First-principles data

| compound | symmetry | case | method | remark | result |
|---|---|---|---|---|---|
| Nb3IrPt2 | P4/mmm | (110) surface, 4.0 Å film | r²SCAN | - | surface energy 2.56 J/m2 |
| Pd3AuSn | C2/c, #15 | - | MACE-MPA-0 (machine-learned potential) | - | volume 16.9 Å³/atom |
| CdSbP | C2 | Bi substituting for Sb, 1 in 8 | HSE06 | - | substitution energy 0.26 eV |
| MgV2O6 (magnesium metavanadate) | C2/m, #12 | neutral interstitial neon atom, 54 atoms per supercell, pure elements as reference | r²SCAN | - | formation energy 0.16 eV |
| Ti3Pd2PtGe2Si | Amm2, #38 | - | PBEsol | - | formation energy -0.84 eV/atom |
| Mn2SnS6 | C2/m, #12 | - | LDA | doubtful: it includes the strain energy of another functional's geometry | formation energy -0.51 eV/atom |
| YRhF6 | R-3, #148 | platinum incorporated on the rhodium sublattice, substitution level 1/4 | HSE06 | doubtful: it relaxed to a cell whose proportions differ from the given one's by over 8% | theoretical widest gap near the Fermi level 2.637 eV; theoretical gap between filled and empty levels 2.637 eV; net spin moment of the cell 1 μB; largest spin moment on one atom 0.640 μB |
| AgAu3Hg4Se4 | P-1, #2 | - | r2SCANh | - | theoretical band gap 0.92 eV |
| pinchite (Hg5O4Cl2) | - | nitrogen incorporated on the oxygen sublattice, substitution level 1/16 | LDA | doubtful: it includes the strain energy of another functional's geometry | substitution energy 3.45 eV |
| Mg3Y3IrAgCu | P3 | neutral Ag-on-Mg antisite, 27-atom cell | HSE06 | - | density of states within about 0.4 eV of the Fermi level 0.623 states/eV per atom |
| SrCoRh4P2 | Immm, #71 | - | r²SCAN | - | bulk modulus 170 GPa |
| In3Ga4P6As | Imm2 | Si substituting for P (site 3 of 6), 1 in 12 | TM | doubtful: it includes the strain energy of another functional's geometry | substitution energy 1.68 eV |
| RbNa2Au3Sb2 | R-3m, #166 | - | r²SCAN | doubtful | electron effective mass 0.22 m_e |
| rock-salt CrN | Fm-3m | Mg substituting for Cr, 1 in 16 | MS1 | not the ground state; doubtful | net spin moment of the cell 42.33 μB |
| ordered Sn0.5Ge0.5 | P-1, #2 | neutral tin vacancy (site 2 of 3), 24-site supercell, μ_Ge at the Ge-rich limit | optPBE-vdW | doubtful: it includes the strain energy of another functional's geometry | formation energy 1.57 eV |
| ordered Ba2Si0.5Ge0.5 | R-3m, #166 | - | HSE06 | doubtful | theoretical widest gap near the Fermi level 0.339 eV |
| Ag2HgGeS2Te2 | Fmm2 | - | SevenNet-0 (machine-learned potential) | doubtful: it relaxed to a cell whose proportions differ from the given one's by over 8% | volume 28.4 Å³/atom |
| ScNi2Zn | P4/mmm | - | TM | doubtful: it includes the strain energy of another functional's geometry | formation energy -0.35 eV/atom |
| Pt3Al | I4/mcm | Nb substituting for Al, 25% Nb | N12 | doubtful: the cell's symmetry or starting geometry may have kept it from a lower structure | density of states within about 0.4 eV of the Fermi level 0.502 states/eV per atom |
| Zr2CoGa3 | P6_3/mmc, #194 | - | r²SCAN | - | density of states within about 0.4 eV of the Fermi level 0.878 states/eV per atom |
| La2PtPd | R-3m | (11-20) surface, 6.3 Å film | HSE06 | - | theoretical band gap 0.00 eV |
| WCo3Al2 | P4/mmm, #123 | - | PBEsol | - | volume 11.7 Å³/atom |
| BaZnTiSe4 | P4/nbm | - | PBEsol | - | elastic Debye temperature 202.7 K |
| W3MoS6Se2 | P-6m2 | neutral W-on-Se antisite, 36-atom cell | HSE06 | doubtful: the run may have ended in a false, metastable or unconverged electronic or spin state | theoretical gap between filled and empty levels 0.000 eV; net spin moment of the cell 0.500 μB; largest spin moment on one atom 0.189 μB |
| (0001)-oriented Zn4Al surface | R-3m, #166 | 10.9 Å thick | HSEsol | doubtful: it includes the strain energy of another functional's geometry | surface energy 0.70 J/m2 |
| Sc2C | R-3m | (10-11) surface, 14.1 Å film | r²SCAN | - | density of states within about 0.2 eV of the Fermi level 0.785 states/eV per atom |
| alpha2-trititanium aluminide | - | chromium incorporated on the aluminum sublattice, substitution level 1/6 | r²SCAN | - | substitution energy 1.92 eV |
| AgInSe2O8 | C2/m, #12 | neutral interstitial selenium, 36 atoms per supercell, pure elements as reference | rev-vdW-DF2 | doubtful: it includes the strain energy of another functional's geometry | formation energy 0.34 eV |
| NbPtSi | Pnma, #62 | - | TM | - | density of states within about 0.4 eV of the Fermi level 0.560 states/eV per atom |
| (100)-oriented Co3Pt3Ni2 surface | Immm, #71 | 7.3 Å thick | r²SCAN | - | magnetic moment 1.10 μB/atom |
| TaCuZn2 | P4mm | (110) surface, 4.0 Å film | HISS+SOC | doubtful: it includes the strain energy of another functional's geometry | surface energy 1.71 J/m2 |
| breyite (calcium metasilicate) | P-1, #2 | sodium incorporated on the calcium sublattice (site 3 of 3), substitution level 1/6 | r²SCAN | - | substitution energy 5.32 eV |